Calculations on Sr on Hf's site next to a vacancy of O in HfO2 (Pca21) (in its lowest form at each charge) with HSE (remark: not checked against measurements) yield a formation energy relative to the unstrained crystal at -1.5% hydrostatic volume strain, defect charge 0 of 186 meV, a formation energy relative to the unstrained crystal at +1.5% hydrostatic volume strain, defect charge 0 of -192 meV, a change in defect formation energy at -2% biaxial strain in the (001) plane for charge state 0 of 186 meV, a change in defect formation energy at +2% biaxial strain in the (001) plane for charge state 0 of -260 meV, a formation energy change ΔE_form of the defect in charge state 0 (uniaxial stress ∥ [100], -1% strain) of 56 meV and a formation energy change ΔE_form of the defect in charge state 0 (uniaxial stress ∥ [100], +1% strain) of -61 meV.